Calculated properties

Within DFT-r2SCAN, a (110)-oriented Heusler Ni2MnSb surface in #225 (6.3 Å film) is found to have a workfunction of 4.54 eV.

a (001)-oriented W2NbTa surface in #15 (9.2 Å film) was studied in DFT-PBE, where its workfunction equals 4.67 eV.

Within rSCAN, a (100)-oriented orthorhombic WP surface (14.2 Å film) is found to have a density of states within about 0.2 eV of the Fermi energy of 0.438 states/eV per atom.

A substitutional As impurity at the Si site in NiCo3Si8 in #221 (1 in 16) was studied in DFT-r2SCAN, where its unit-cell parameter a equals 5.340 Å, its mean dopant-site bond length (CN = 4) equals 2.322 Å and its change in average atomic volume equals 0.979 %.

Within DFT-PBE, the (100) surface of Li2GeO3 in Cmc21 (14.5 Å film) is found to have an ionisation energy of 6.24 eV.

ZnMg3O4 in #156 was studied in HSEsol, where its computed largest eigenvalue gap in the neighborhood of the Fermi level equals 3.773 eV and its computed ε(lowest unoccupied) − ε(highest occupied) equals 3.773 eV.

a (010)-oriented Ga3PAs2 surface in #44 (5.9 Å film) was studied in SCAN, where its ionisation energy equals 5.42 eV.

A Si substitutional in a sheet of C (5.56% Si) was studied in LAK (remark: doubtful), where its ionisation energy equals 4.09 eV.

Within WC, neutral antisite Rh on the Ca sublattice in Rh2Ca in #227 (24-atom cell) is found to have a density of states within about 0.4 eV of the Fermi energy of 1.109 states/eV per atom.

Al4NiCuCo2Ru4 in #12 was studied in LAK, where its density of states within about 0.4 eV of the Fermi energy equals 0.642 states/eV per atom, its electron spin polarization in an energy window around E_F equals -17.70 % and its largest local magnetic moment (spin contribution) equals 1.816 μB.

Within DFT (LDA), a (010)-oriented Ga6PAs5 surface in #8 (12.1 Å film) is found to have a conduction band minimum below the vacuum level of 4.12 eV.

Within LAK, a sheet of Sb2SeTe2 (under +0.75% of biaxial strain in its plane) (remark: doubtful) is found to have an ionisation energy of 5.55 eV.

Neutral interstitial Y in ScYSiO5 in #5 (32-atom cell) was studied in vdW-DF2, where its net spin magnetic moment per cell equals 1 μB and its largest local magnetic moment (spin contribution) equals 0.535 μB.

Within DFT-PBEsol, GaIn3Sb4 in #215 is found to have a formation energy from the elements of -0.07 eV per atom.

Within PET-OMat-S (machine-learned potential), a neutral N vacancy (site 1 of 4) in InAl3N4 in Cm (32-atom cell, from the pure elements) is found to have a defect formation enthalpy ΔH_f of 2.04 eV.

The (11-20) surface of Ti2C in R-3m (4.6 Å film) was studied in DFT-PBE, where its workfunction equals 3.24 eV.

Within DFT-PBE, a (001)-oriented NbTa2Ge3Si3 surface in #5 (13.4 Å film) is found to have a mean nearest-neighbour (NN) spacing of 2.601 Å, a slab thickness d between the centres of the outermost atoms of 11.69 Å and a smallest interatomic separation of 2.533 Å.

Within HSE06@PBE, a (100)-oriented GaInPAs surface in #31 (8.3 Å film) is found to have a conduction band minimum below the vacuum level of 3.72 eV.

Within MACE-MPA-0 (machine-learned potential), Ga2AlTiO6 in #146 is found to have an elastic modulus C44 of 67.77 GPa, a highest Γ-point phonon frequency of the simulation cell of 617.9 cm⁻¹ and a TiAl3O6–TiGa3O6 mixing energy (R3 endmembers as reference) of 6.695 meV atom⁻¹.

A sheet of Mg2H2O3 in #164 (1 layer) was studied in PBE0@PBE, where its ionisation energy equals 5.53 eV.

Ge substituting for As (site 4 of 6) in In5AlAs6 in P1 (1 in 12) was studied in MACE-MPA-0 (machine-learned potential), where its substitution energy equals 0.85 eV.

Within DFT-PBEsol, NiPdCo in #156 is found to have a unit-cell parameter a of 2.591 Å and a unit-cell edge length c of 6.195 Å.

A sheet of TaInS2Se2 in #6 (1 layer) was studied in PBE+D3(BJ) (remark: doubtful), where its conduction band minimum below the vacuum level equals 5.29 eV.

WV in #65 was studied in PET-OMAD-S (machine-learned potential), where its formation energy from the elements equals -0.07 eV per atom.